DFT results

[HSE] Fe3Al (space group Fm-3m), +2% equibiaxial strain in (111): electronic DOS in a window of about ±0.2 eV centered on the Fermi energy = 0.424 states/eV per atom, spin polarisation near the Fermi level = -42.57 %, max. atomic spin moment ms = 2.859 μ_B; vs lab value: unstrained Fe3Al (Fm-3m): ordered moment 2.14 μB (for Fe, Fe I site)
[r²SCAN] ZrIrAs (space group P-43m): heat of formation = -0.63 eV/atom